Simulation summary

## Cu (111), bare, reaction [C8H17S]* + Hf(NMe2)4 → NMe2* + [C8H17S]Hf(NMe2)3 (Hf(NMe2)4 = tetrakis(dimethylamido)hafnium) at a full inhibitor layer of 1-octanethiol (bound by OctSH → C8H17S* + ½ H2; 6.1 per nm²), less one molecule per cell,, in-plane cell area 1.48 nm², pressure of the gas 10 Pa
transition-state theory on rev-vdW-DF2//r2SCAN+rVV10 results
remark: not checked against measurements; from a constrained structure, not a true saddle; with estimated vibrations
log10 k_fwd (k_fwd in s⁻¹, adsorbed reactant) at 250 °C: -49.6

## amorphous mixed oxide of indium, gallium and zinc in the atomic proportions 5:1:3, O atom (bonded to 2 In and 1 Zn at 1.92 to 2.06 Å), defect-free quenched configuration #4
HSE06 on r2SCAN geometries results
remark: such values missed their lab check; a learned potential made the glass
C_Q (e²qQ/h) of ¹⁷O: 4.84 MHz

## Ti5Si3 (No. 193), Na atom occupying a Ti lattice site, most stable of the symmetry-inequivalent sites
PBEsol on r2SCAN geometries results
remark: not checked against measurements
E_sol(Na), μ_Na = E_bulk(Na), μ_Ti = E_bulk(Ti): 3.01 eV

## the gas-phase dissociative ionization e⁻ + TiCpH2 → TiCpH⁺ + H + 2 e⁻
B2GP-PLYP-D3(BJ)//ωB97X-D3(BJ) results
remark: not checked against measurements
reaction threshold energy from thermochemistry at 0 K: 8.97 eV

## wet-etch step in which H3PO4 in water breaks the Zr-O bond of the ZrO2 cluster model ZrF3-OZr(OH)3, microsolvated by 3 extra waters, 1 mol/L etchant, metal binds the entering ligand first
ωB97M-V/C-PCM//B3LYP-D4 results
remark: this method missed its lab check; the metal has fewer neighbors than in many solids, so may react far more easily than its film; the metal may hold too few waters; ωB97M-V's barriers on metals are below measured ones; forms with a further bridge, which can be much lower, were left out
activation free energy at 25 °C (largest rise from the reactants or any earlier minimum): 76.3 kJ/mol
lg(k/s⁻¹) per bond from Eyring theory at 25 °C and c(etchant) = 1 mol/L: -0.6

## Si-N bond scission by aqueous H3PO4 in Si(NH2)2F-NHSiH3 (a model cluster for Si3N4), no further explicit waters, etchant at 1 mol/L, associative path
ωB97M-V/SMD//B3LYP-D4 results
remark: this method missed its lab check
E_elec(RC) rel. to isolated reactants: -67.2 kJ/mol
electronic energy of the first saddle point (Si–O bond formation) measured from the separated reactants: -60.2 kJ/mol
electronic energy of INT1 (adduct) relative to the isolated reactants: -119.7 kJ/mol
electronic energy of the second saddle point (H transfer) relative to the separated-reactant asymptote: -94.8 kJ/mol
INT2 (adduct) electronic energy relative to infinitely separated reactants: -126.5 kJ/mol
electronic energy of the silicon–nitrogen bond cleavage transition state (TS3) referenced to the infinitely separated reactants: -78.1 kJ/mol

## centrosymmetric orthorhombic (Pbcn) HfO2 with Sc dopants on 3.12% and Nb dopants on 3.12% of the metal sites, zero pressure, one Hf30ScNbO64 SQS
r2SCAN+rVV10 results
unit-cell volume per cation site: 36.33 Å3

## single F-for-O substitution in an amorphous oxide with cation composition In:Ga:Zn = 5:1:6, charge +1, as a fluoride ion, with F bonded to In at 2.13 Å, Zn at 2.24 Å, In at 2.26 Å
DFT (r2SCAN) results
remark: a learned potential made the glass
highest local vibrational mode frequency of the defect (harmonic, frozen host): 432 cm^-1
Bader partial charge on that fluorine: -0.80 e

## bare NiSi(010) slab cut from the Pnma cell with b as its shortest edge, reaction HfCl4 → HfCl3* + Cl* at a full inhibitor layer of aniline (bound by aniline → C6H6N* + H*; 2.7 per nm²), less one molecule per cell,, in-plane cell area 1.13 nm², pressure of the gas 10 Pa
transition-state theory on optB88-vdW//r2SCAN+rVV10 results
remark: not checked against measurements; other bonds change too; the product can fall back, so it assumes a further step that takes 1 s; the slab has a lower form; with estimated vibrations
log10 of the net rate per site in s⁻¹ at 150 °C, ignoring competing reactions: -3.5
log10 of the net rate per site in s⁻¹ at 250 °C, ignoring competing reactions: -4.1
log10 of the net rate per site in s⁻¹ at 350 °C, ignoring competing reactions: -5.5

## single Sb atom on freestanding 1H-TaS2 monolayer with one S vacancy in the top S layer
rev-vdW-DF2 results
remark: not checked against measurements
energy barrier for penetration through the sheet from above, measured from the landing site: 3.98 eV
crossing barrier from the lower face to the upper face, with the landed adatom as initial state: 2.88 eV

## the gas-phase dissociative electron attachment e⁻ + PhNHMe → C6H6N⁻ (SMILES [NH]c1ccccc1) + CH3, parent molecule: N-methylaniline
B2GP-PLYP-D3(BJ)//ωB97X-D3(BJ) results
remark: not checked against measurements
reaction threshold energy from thermochemistry at 0 K: 1.46 eV

## the gas-phase dissociative electron attachment e⁻ + Ru(chd)(CO) → Ru(chd)⁻ + CO, chd: 1,3-cyclohexadiene
PBE0-D3(BJ)//ωB97X-D3(BJ) results
remark: not checked against measurements
reaction threshold energy from thermochemistry at 0 K: 2.06 eV

## (111)-oriented CoSi2 with a bare surface ending in the atomic planes Si, Co, Si, surface Co atom (bonded to 7 Si, and to Mo of the adsorbate; 0.6 Å below the adsorbate-free surface's top heavy atom) beside reacted Mo(CO)6 (split into C5MoO5 (on Co and Si) and CO (on Co)), adsorption density 0.91 nm⁻²
PBEsol ΔSCF on r2SCAN+rVV10 geometries results
remark: its lab check passed, but had no case like this; its calibration, in a metal, may not carry over; other products may be lower
Co 2p3/2 core-level binding energy relative to EF (calibrated against one experimental peak): 778.41 eV

## monoclinic HfO2 (P21/c), Ni on Hf's site, charge -1, spin 1/2, about C1 symmetry, nucleus: O with 1 Ni at 1.86 Å and 2 Hf at 2.05 to 2.06 Å, 1.86 Å from the atom with the most spin
DD-PBE0 on HSE06 geometries results
remark: the ground state is unsure
Fermi contact hyperfine coupling a_iso of ¹⁷O: -8.16 MHz
¹⁷O anisotropic HFCC A_aniso (A∥ = A_iso + 2A_aniso): 5.96 MHz
¹⁷O quadrupolar coupling constant CQ: -6.38 MHz
Voronoi spin population of the atom: -0.046 electrons

## the reaction ZnF* + H* → Zn* + HF* on Ru(0001)
optB88-vdW//rev-vdW-DF2 results
remark: this method puts whole depositions too far uphill
reaction energy relative to isolated adsorbed species, without coadsorbate interactions: 0.90 eV

## an adatom of Au on free-standing monolayer GeSe (puckered)
r2SCAN+rVV10 results
equilibrium charge state at midgap: 0.00 e

## reaction Ni(NH2)2(g) → Ni(NH2)(g) + NH2(g)
r2SCAN-D4//ωB97X-D3(BJ) results
remark: not checked against measurements
bond dissociation energy at 0 K: 3.42 eV

## H-terminated Si(110) (one H per top-layer Si atom), reaction BuSH → SBu* + H* (by S-H scission, opening one of the surface's Si-Si bonds; BuSH = butanethiol), 1.25 nm² supercell
r2SCAN+rVV10 results
remark: not checked against measurements
ΔE, separated reactants → adsorbed products: -0.24 eV

## oxygen vacancy (V_O) close to the interface between amorphous SiO2 and amorphous InGaZnO4, a-InGaZnO4 side, 3.3 Å from interface 1, local coordination 1 Ga + 1 In + 2 Zn
hybrid DFT (HSE06) results
remark: one site in one model; one charge is only metastable; the glass itself may hold the carrier; includes a wider rearrangement of the stack; not converged with the cell's size; a lower structure may be missing; this method missed its lab check
(+2/0) charge transition level above the VBM of amorphous SiO2: 3.25 eV
trap depth below the conduction band of amorphous SiO2, +2/0 transition: 4.22 eV

## bare (111)-oriented aluminum surface, surface Al atom (bonded to 6 Al, and to Cl and Mo of the adsorbate; 0.3 Å above the adsorbate-free surface's top heavy atom) beside the adsorbed product of the step MoCl5 → MoCl4* + Cl*, adsorption density 0.91 nm⁻²
r2SCAN+rVV10 results
remark: the product may have lower forms
shortest Al–Al bond: 2.82 Å
Al-Al bond length (max): 2.88 Å
Al(surface)-Cl(adsorbate) bond distance: 2.31 Å
Al(surface)-Mo(adsorbate) bond distance: 2.95 Å

## amorphous InGaZnO4 (cooled at 270 K/ps), O atom (bonded to 2 In and 1 Ga; 2.60 Å from the defect) at an O vacancy holding one H (charge -1; as H on metal; the missing O was bonded to 2 In and 2 Ga; nearest metals Ga at 1.8 Å, Ga at 2.3 Å, In at 2.5 Å, Zn at 3.4 Å and In at 3.5 Å)
DFT (r2SCAN) results
remark: such values missed their lab check; a learned potential made the glass; the structure isn't a minimum in HSE06; it may ionize in a larger cell; metals trap two of the electrons, and in HSE06 such forms are almost never as stable as charge +1; includes a lasting rearrangement of the glass
C_Q (e²qQ/h) of ¹⁷O: 4.33 MHz
asymmetry parameter η of the electric field gradient tensor: 0.86

## gas-phase reaction TeMe(SH) → TeMe + SH
PBE0-D3(BJ) results
remark: not checked against measurements; spin-orbit coupling is treated only roughly
enthalpy of bond dissociation at 298 K: 223.0 kJ/mol
reaction entropy at 298 K and 1 bar: 130 J/(mol K)

## a-Ga2O3, O atom (bonded to 3 Ga; 3.73 Å from the defect) at an O vacancy (charge +2; the missing O was bonded to 3 Ga; nearest metals Ga at 1.9 Å, Ga at 2.1 Å, Ga at 2.3 Å, Ga at 3.0 Å and Ga at 3.1 Å)
HSE06 on r2SCAN geometries results
remark: such values missed their lab check; a learned potential made the glass; includes a lasting rearrangement of the glass
C_Q (e²qQ/h) of ¹⁷O: 5.22 MHz

## Al(acac)(CH3)(ads) on Rh(211), acac: acetylacetonate
r2SCAN+rVV10//rev-vdW-DF2 results
remark: the same calculation in rev-vdW-DF2 missed its lab check; the slab's lower magnetic state isn't used
formation energy ΔEf with respect to solid aluminum and gaseous CH4, H2O and H2: 1.23 eV

## the gas-phase dissociative electron attachment e⁻ + WF6(NMe3) → WF5(NMe3) + F⁻
PBE0-D3(BJ)//ωB97X-D3(BJ) results
remark: not checked against measurements
reaction threshold energy from thermochemistry at 0 K: 0.50 eV

## Cl-substituted hydroxylated MgO(111) (13.1 bridging OH/nm² before substitution, 6.6 OH/nm² replaced), reaction OH(surface) + HCl(g) → Cl(surface) + H2O(g), 0.92 nm² surface cell
r2SCAN+rVV10 results
remark: not checked against measurements
coverage-averaged reaction energy, 0 → this coverage: 0.17 eV
mean ΔE_rxn from 3.3 nm⁻² up to this coverage: 0.56 eV

## gaseous Rh(PF3)2⁺, cation of: bis(trifluorophosphine)rhodium
ωB97M-V//ωB97X-D3(BJ) results
multiplicity of the most stable spin state: 1

## bare α-Al2O3(0001), ordered monolayer of the carboxylic acid C3H6O2 (R-COOH → RCOO* + H*, R = ethyl, H* on a surface anion), 3.41 molecules per nm², 2 per cell
rev-vdW-DF2 results
remark: this kind of calculation missed its lab check; such changes were mostly too negative; a surface atom has sunk, which raises the work function, and another form may be as low
work function change upon coating (vacuum level shift, no band bending): 0.35 eV

## bare (110)-oriented molybdenum surface, ordered monolayer of the amine C18H39N (R-NH2 → RNH2*, R = octadecyl), coverage 4.77 molecules nm⁻², 1 per surface cell
rev-vdW-DF2 results
remark: this kind of calculation missed its lab check; such tilts were far too large
tail tilt angle θ from the surface normal: 32 °

## the gas-phase reaction NbH3Cp2 → NbH2Cp2 + H
CCSD(T)//PBE0-D3(BJ) results
remark: not checked against measurements
reaction enthalpy at 298 K: 260.7 kJ/mol

## aqueous oxidation of the Si-Si bond of Si(GeH3)(SiH3)(OH)-SiH3 (a cluster model of SiGe) by HO2⁻, stepwise oxidation mechanism, 3 additional explicit waters, etchant concentration 1 mol/L
r2SCAN-D4/SMD//B3LYP-D4 results
remark: this method missed its lab check
activation free energy at 25 °C (largest rise from the reactants or any earlier minimum): 38.3 kJ/mol
lg(k/s⁻¹) per bond from Eyring theory at 25 °C and c(etchant) = 1 mol/L: 6.1

## amorphous In-Zn oxide (In:Zn = 1:1), O atom (bonded to 2 In and 1 Zn; 2.89 Å from the defect) at an O vacancy (charge +2; the missing O was bonded to 3 In and 1 Zn; nearest metals In at 2.1 Å, Zn at 2.5 Å, In at 2.6 Å, In at 2.6 Å and In at 3.5 Å)
HSE06 on r2SCAN geometries results
remark: such values missed their lab check; a learned potential made the glass; includes a lasting rearrangement of the glass
C_Q (e²qQ/h) of ¹⁷O: 6.03 MHz